We ran LDA on r2SCAN+rVV10 geometries on a freestanding ZrO2 membrane with (101) faces and 6 cation layers, derived from the tetragonal P42/nmc polymorph (indexed on a 3.6 × 3.6 × 5.2 Å cell, with 2 H2O taken up on each face, doped with 1 Ti for Zr per 45 Å² cell, dopants in the outermost cation layer) (remark: not checked against measurements) and found that its dissolution energy of rutile TiO2 with displaced host cations forming monoclinic ZrO2 is -0.240 eV per Ti.